First-principles data

| compound | system | theory | remark | result |
|---|---|---|---|---|
| bilayer GaSe (parallel, AbbA BccB → AbbA CaaC sliding) | ε$_{xx}$ = ε$_{yy}$ = -4%, atomic planes listed from the bottom, A/B/C for anions and a/b/c for cations | LDA | not checked against measurements | lattice constant (fixed at the lone layer's with this strain) 3.558 Å; change in the electrostatic potential step (vacuum above minus below) 49.1 mV; switchable 2D polarization (half the magnitude of the change in the vertical dipole per area) 0.218 pC/m; sliding barrier 10.94 meV per unit cell; sliding barrier per area 0.998 meV/Å²; peak interlayer shear stress 249 MPa |
| homogeneous gas-phase protolytic reaction between Mo(CH$_{3}$O)$_{2}$F$_{4}$ and CH$_{3}$OH producing Mo(CH$_{3}$O)$_{3}$F$_{3}$ and HF | - | PW6B95-D3(BJ)//ωB97X-D3(BJ) (ωB97X-V for some structures) | the same calculation in ωB97M-V missed its lab check on transition metals' reaction enthalpies | reaction enthalpy at 298 K 1.1 kJ/mol |